First-principles data

PBE+U run on Ca2CdCo3O6 (Fmmm) finished: largest spin moment on one atom = 2.630 μB
GGA-PBE run on Mn2PAsS6, 2D form finished: largest spin moment on one atom = 2.027 μB
r²SCAN run on KCeIrO4 (I4mm) finished: largest spin moment on one atom = 0.230 μB
r2SCAN+rVV10 run on ilmenite-type SnMnO3, at p = 5 GPa finished: largest spin moment on one atom = 4.497 μB
PBE+U run on LiNi2BiO4 (C2/m) finished: largest spin moment on one atom = 1.760 μB
HSE run on Gd2O3 (P-4m2) finished: largest spin moment on one atom = 6.842 μB
HSEsol run on CaCr4S8 (R-3m), spins ferromagnetic finished: largest spin moment on one atom = 2.998 μB
PBE+U run on EuSiAs (Pnma) finished: largest spin moment on one atom = 6.720 μB
GGA-PBE run on Pb2MnS3 (C2/m) finished: largest spin moment on one atom = 4.204 μB
GGA-PBE run on MoMn3O8 (P2/m), (001)-plane biaxial strain: +2%, cell clamped out of plane finished: largest spin moment on one atom = 2.465 μB, energy relative to the unstrained cell = 10.57 meV/atom, mean in-plane stress, positive in tension = 8.334 GPa
GGA-PBE run on LaFeB2 (P41) finished: largest spin moment on one atom = 1.170 μB
MS2 run on K2NiF4 (I4/mmm), +3.38% shear strain between [100] and [001] finished: largest spin moment on one atom = 1.718 μB [experiment: unstrained K2NiF4 (K2NiF4 type, I4/mmm): ordered moment = 2 μB (for Ni)]
r²SCAN run on Ba3Ti4V2O15 (C2) finished: largest spin moment on one atom = 1.000 μB
GGA-PBEsol run on Li2Cr3SO8 (R-3m) finished: largest spin moment on one atom = 2.656 μB
r²SCAN run on KCoHf2F11 (C2/m) finished: largest spin moment on one atom = 2.800 μB
r²SCAN run on MgCu2O4 (Fd-3m) finished: largest spin moment on one atom = 0.946 μB